First-principles data

| formula | method | remark | result |
|---|---|---|---|
| monolayer InSe on Ti3C2Cl2 | r²SCAN+rVV10 with HSE06 band edges | this method failed a lab check: a barrier's change between two contacts, against spectra | barrier height ΦBn 0.548 eV; barrier height ΦBp 1.864 eV |
| monolayer GeS in contact with Nb₂CS₂ | r²SCAN+rVV10 with HSE06 band edges | this method failed a lab check: a barrier's change between two contacts, against spectra | barrier height ΦBn 2.129 eV; barrier height ΦBp 0.271 eV |
| Pt(111) [Fm3̄m] on top of BiTaO₄(010) [Pnna] | r²SCAN+rVV10 with HSE06 band edges | this method failed a lab check: a barrier's change between two metals on one substrate | barrier height ΦBn 2.61 eV; barrier height ΦBp 1.60 eV |
| WN(0001) [P6̄m2] on top of YScO₃(110) [Pnma] | r²SCAN+rVV10 with HSE06 band edges | this method failed a lab check: a barrier's change between two metals on one substrate | barrier height ΦBn 2.48 eV; barrier height ΦBp 3.82 eV |
| ErSi on AlSb(001) | r²SCAN with HSE06 band edges | this method failed a lab check: a barrier's change between two contacts on one III–V crystal; this method failed a lab check: a barrier's change between two nitrides or other such compounds on Si or Ge; 4f levels left out | barrier height ΦBn 0.92 eV; barrier height ΦBp 0.65 eV |
| HfGa₃/GaAs(100) Schottky contact | r²SCAN with HSE06 band edges | this method failed its lab check | barrier height ΦBn 0.67 eV; barrier height ΦBp 0.55 eV |
| Pt₇Cu/Ge(110) Schottky contact | r²SCAN with HSE06 band edges | this method failed its lab check | barrier height ΦBn 0.78 eV; barrier height ΦBp -0.13 eV |
| Ag(111) on top of ScPO₄(100) | r²SCAN+rVV10 with HSE06 band edges | - | barrier height ΦBn 1.98 eV |